Rh (Fm-3m), randomly placed F atoms on Rh sites, 2.9 per 100 lattice sites by DFT-PBEsol (remark: many defects may have changed form on relaxing) → typical F–F NN distance 3.93 Å, typical nearest-neighbor distance from F to Rh 2.27 Å, typical Rh–Rh NN distance 2.65 Å